Computed values

1. Sr2MgS3 in #164, (10-10) surface, 14.0 Å film: HISS calculated minimum direct band gap 3.029 eV
2. L12 Ni3Ge in #221, point defect Sb_Ni, 4.17% Sb: OFR2 density of states within about 0.4 eV of the Fermi energy 0.645 states/eV per atom
3. Ir3NiSi2 in #26, point defect Ga_Si (next to 9 Ir and 1 Ni), 1 in 8: r2SCAN+rVV10+SOC density of states within about 0.4 eV of the Fermi energy 0.557 states/eV per atom
4. Mg3V2O8 in Cmce, Ge substituting for V, 1 in 4: optB86b-vdW+U calculated widest band gap in the vicinity of the Fermi level 3.257 eV, calculated ε(lowest unoccupied) − ε(highest occupied) 0.000 eV [measured: undoped Mg3V2O8 (Cmce): optical gap 3.85 eV (fundamental absorption boundary, optical absorption)]
5. Al5AsTe3Se in #44: PET-OMAD-S (machine-learned potential) G_VRH 25.04 GPa, Hill-averaged Young's modulus 65.73 GPa, ω_max(Γ) of the simulation cell 265.1 cm⁻¹, Poisson's ratio ν_H in the Hill approximation 0.312, longitudinal sound speed in the polycrystalline material 4.250 km s⁻¹, transverse acoustic velocity v_T in polycrystalline form 2.220 km s⁻¹
6. TaW2Mo in #225, neutral point defect V_W, 32-atom cell: r2SCAN+rVV10 density of states within about 0.4 eV of the Fermi energy 0.540 states/eV per atom
7. Hf2Si in #140, point defect Ni_Hf, 6.25% Ni: r2SCAN meta-GGA density of states within about 0.4 eV of the Fermi energy 0.556 states/eV per atom
8. Ca2C3 in #58: TASK CBM effective mass 0.70 m₀
9. Pd15AuIn4 in #123, neutral point defect In_Pd (site 1 of 6), 40-atom cell, from the pure elements: r2SCAN meta-GGA (remark: doubtful) defect formation energy -1.56 eV
10. AlGaSiO5 in #36: evGW@r2SCAN calculated band gap 7.54 eV
11. ZrPtZnIn, slab model of the (110) surface, about 9 Å thick, with Cd for the outermost In: DFT (PBEsol) (remark: doubtful) density of states within about 0.2 eV of the Fermi energy 0.692 states/eV per atom
12. Ba2Au7Bi in P-4m2, Sb substituting for Bi, 1 in 4: DFT (PBEsol) ΔE_sub -0.18 eV
13. V4CrCo in #123, neutral point defect O_i, 24-atom cell: r2SCAN meta-GGA maximum change in position of a host atom 0.326 Å
14. PdAuSnBi in #156, neutral point defect Pd_Au, 36-atom cell, from the pure elements: optB88-vdW (remark: doubtful: it includes the strain energy of another functional's geometry) defect formation energy -0.49 eV
15. Y2Sc3InN6 in #10, neutral point defect V_N (next to 2 Sc and 4 Y), 24-atom cell, from the pure elements: DFT (PBEsol) defect formation energy 3.78 eV
16. BaLaAu2Sn2 in #164, (11-20) surface, 9.6 Å film: HSE06 hybrid DFT calculated band gap 0.00 eV
17. MgSnGe2O7 in #5, point defect S_O (site 3 of 4), 7.14% S: HSE06 hybrid DFT (remark: doubtful: the cell's symmetry or starting geometry may have kept it from a lower structure) calculated widest band gap in the vicinity of the Fermi level 3.618 eV, calculated ε(lowest unoccupied) − ε(highest occupied) 3.618 eV
18. Zr3SSe5 in P3m1, Sn substituting for Zr (site 1 of 3), 1 in 12: SevenNet-0+D3(BJ) (machine-learned potential) ΔE_sub 2.99 eV
19. Sc4Ir2In in #166, point defect Pt_Ir, 1 in 8: DFT (PBEsol) ΔE_sub -0.56 eV
20. Ce5Fe2B6 in #166, neutral point defect V_Ce (17-fold site), 52-atom cell, from the pure elements: HSE06 hybrid DFT (remark: doubtful: it includes the strain energy of another functional's geometry) defect formation energy 1.43 eV
21. Y6RuGa2 in #157, neutral point defect Ru_Ga, 27-atom cell: DFT (PBEsol) (remark: doubtful: the average over energy may be far from the value at the Fermi level itself, and can even change the other way) density of states within about 0.4 eV of the Fermi energy 1.041 states/eV per atom
22. CdIn2SnAs2P2 in Fmm2: PET-OMat-S (machine-learned potential) V/N 27.9 Å3/atom
23. RbAuZnS2 in C2/m, Se substituting for S, 1 in 12: r2SCANh calculated widest band gap in the vicinity of the Fermi level 2.806 eV, calculated ε(lowest unoccupied) − ε(highest occupied) 2.806 eV
24. InBi in Pmmn, (010) surface, 14.1 Å film: DFT (PBEsol) γ_surf 0.47 J/m²
25. W5Mo7 in #10: r2SCAN meta-GGA lattice parameter a 5.473 Å, unit cell dimension b 4.466 Å, c-axis length 7.736 Å
26. TaSn3S4Se4 in #6, point defect Cl_Se (site 1 of 3), 1 in 8: HSE06+D3(BJ) ΔE_sub -0.75 eV
27. Y3Zn9Al2 in C2/m, Pb substituting for Al, 1 in 4: r2SCAN meta-GGA ΔE_sub 0.74 eV
28. IrNi6Cu in #69: DFT (PBEsol) V/N 11.0 Å3/atom
29. ScInAlN3 in #156, neutral point defect V_Al (site 1 of 2), 36-atom cell, from the pure elements: DFT (PBEsol) defect formation energy 8.57 eV
30. Ag3TaSSe3 in R3m: r2SCAN meta-GGA incompressibility 22 GPa
31. PdZrAs2 in P4/nmm, (101) surface, 14.2 Å film: DFT (PBEsol) γ_surf 1.30 J/m²
32. YHBrI in P-3m1: rVV10 incompressibility 30 GPa